DFT results

ωB97X-D3(BJ) run on gaseous GaMe2(OSiMe3)⁻, doublet, anion of: dimethyl(trimethylsiloxo)gallium finished: Hirshfeld spin population on the trimethylsiloxo ligand = 0.09
ωB97X-D3(BJ) run on gaseous WF5(OSiMe3)⁺, doublet, cation of: pentafluoro(trimethylsiloxo)tungsten finished: Hirshfeld spin population on the trimethylsiloxo ligand = 0.99
ωB97X-D3(BJ) run on gaseous ZrCl3(OSiMe3)⁺, doublet, cation of: trichloro(trimethylsiloxo)zirconium finished: Hirshfeld spin population on the trimethylsiloxo ligand = 0.99